[LDA+U] MnZrSrBaO6 (F-43m, no. 216) (remark: not the ground state): volume = 12.4 Å³ per atom
[DFT-PBEsol] Mg2SeS (P4/mmm, no. 123): volume = 18.8 Å³ per atom
[DFT-r2SCAN] Cs2HgF4 (I4/mmm): volume = 22.4 Å³ per atom
[SevenNet-l3i5 (machine-learned potential)] AlCoMn2 (P4mm, no. 99): volume = 11.5 Å³ per atom
[DFT-PBEsol] V4SiSb2 (I4/mcm, no. 140): volume = 15.7 Å³ per atom
[DFT-PBEsol] Th2N2S (P-3m1, no. 164): volume = 18.8 Å³ per atom
[DFT-r2SCAN] barium tungstate (P21/m, no. 11): volume = 14.9 Å³ per atom
[SevenNet-l3i5 (machine-learned potential)] KPtF6 (R-3m): volume = 15.7 Å³ per atom